According to r2SCAN meta-GGA, FePd6Au [P4/mmm] has an ε_2 at 0.5 eV excluding the intraband (Drude) term of 57, an ε_2 at 0.75 eV excluding the intraband (Drude) term of 44, an ε_2 at 1 eV excluding the intraband (Drude) term of 50, an ε_2 at 1.25 eV excluding the intraband (Drude) term of 46, an ε_2 at 1.5 eV excluding the intraband (Drude) term of 34 and an ε_2 at 2 eV excluding the intraband (Drude) term of 23. According to r2SCAN+rVV10, C14H36Cd2Cl8N6 [P-1] has a number of electrons in occupied 2p states per C atom of 2.9, a VBM-referenced center of mass of the occupied C 2p partial DOS of -5.59 eV, a number of electrons in occupied 3p states per Cl atom of 5.7 and a VBM-referenced center of mass of the occupied Cl 3p partial DOS of -1.83 eV. According to r2SCAN meta-GGA, copper magnesium tin selenide [Pmn21] has an avg. Bader charge (Cu) of 0.43 e, an avg. Bader charge (Mg) of 1.64 e, an avg. Bader charge (Sn) of 1.23 e and an avg. Bader charge (Se) of -0.93 e. At the HSE06 hybrid DFT level, NaTl2YF6 [C2/m] shows a calculated lowest direct bandgap of 5.46 eV, a calculated band-gap energy (incl. SOC) of 5.25 eV and a calculated minimum direct band gap with spin-orbit coupling of 5.25 eV. At the r2SCAN meta-GGA level, Au8 Ca1 Pt4 [I4/mmm] shows a shear modulus μ of 31.9 GPa, an elastic modulus (E) of 88.1 GPa, a Poisson's ratio of 0.38, a ρ of 16.6 g/cm3, a bulk modulus under hydrostatic loading of 125 GPa and a Ranganathan–Ostoja-Starzewski anisotropy index of 2.8. According to r2SCAN+rVV10, TaSe2 [R-3m] has a position of the reflectivity dip of 410 nm and a reflectance at the dip of 20 %. According to r2SCAN + SOC, Na8Bi2Te [Immm] has a bandgap (r2SCAN, SOC included) of 0.16 eV. According to r2SCAN meta-GGA, In3 Pd2 Sr4 [C2/m] has a R at λ = 450 nm of 47 %, a R at λ = 550 nm of 62 %, a R at λ = 633 nm of 67 % and a R at λ = 650 nm of 67 %. According to r2SCAN meta-GGA, In1 Y2 Zr1 [P4/mmm] (remark: metallic, and in good metals electrons carry most of the heat) has a Pugh's ductility index (B/G) of 1.85, a longitudinal speed of sound of 4.26 km/s, a shear sound velocity of 2.39 km/s, a Debye velocity of 2.66 km/s, a T_D of 262 K and a minimal lattice thermal conductivity (k_min) of 0.55 W/(m K). At the r2SCAN meta-GGA level, L12 Pd3Pt [Pm-3m] shows an ε_2 at 0.5 eV excluding the intraband (Drude) term of 73, an ε_2 at 0.75 eV excluding the intraband (Drude) term of 56, an ε_2 at 1 eV excluding the intraband (Drude) term of 44, an ε_2 at 1.25 eV excluding the intraband (Drude) term of 36, an ε_2 at 1.5 eV excluding the intraband (Drude) term of 31 and an ε_2 at 2 eV excluding the intraband (Drude) term of 18. According to r2SCAN+rVV10, Ba2 I1 In1 O3 [P4/nmm] has an avg. Bader charge (Ba) of 1.52 e, an avg. Bader charge (In) of 1.83 e, an avg. Bader charge (O) of -1.38 e and an avg. Bader charge (I) of -0.72 e. According to r2SCAN+rVV10, Pd1 Sb1 Se3 [P21/m] has an avg. Bader charge (Pd) of 0.26 e, an avg. Bader charge (Sb) of 0.95 e and an avg. Bader charge (Se) of -0.40 e. According to r2SCAN+U shifted to the HSE06 gap, Mo1 O6 Sr2 V1 [Fmm2] has a refractive index along the a axis at 589 nm of 3.21, a n (E ∥ b, λ = 589 nm) of 2.87 and a refractive index along the c axis at 589 nm of 3.42. At the r2SCAN+U level, Ni1 O6 Ru1 Sr2 [Fm-3m] shows a number of electrons in occupied 3d states per Ni atom of 8.1, a centroid of the occupied Ni 3d PDOS (E_F = 0) of -3.14 eV, a number of electrons in occupied 4d states per Ru atom of 5.4, a centroid of the occupied Ru 4d PDOS (E_F = 0) of -4.98 eV, a number of electrons in occupied 2p states per O atom of 5.1 and a centroid of the occupied O 2p PDOS (E_F = 0) of -2.88 eV. At the r2SCAN+rVV10 level, Ir1 Ta2 Te6 [C2/m] shows a V_zz(Ta) of 14.4 ×10²¹ V/m², a η_Q(Ta) of 0.76, a Ta NQCC (absolute value) of 1107 MHz and a highest-frequency Ta NQR line of 223 MHz. According to r2SCAN meta-GGA, Co1 Ga1 In4 Y1 [P4/mmm] has a number of electrons in occupied 4d states per Y atom of 2.4, a centroid of the occupied Y 4d PDOS (E_F = 0) of -2.53 eV, a number of electrons in occupied 3d states per Co atom of 8.0, a centroid of the occupied Co 3d PDOS (E_F = 0) of -1.45 eV, a number of electrons in occupied 5s states per In atom of 1.1 and a centroid of the occupied In 5s PDOS (E_F = 0) of -5.97 eV.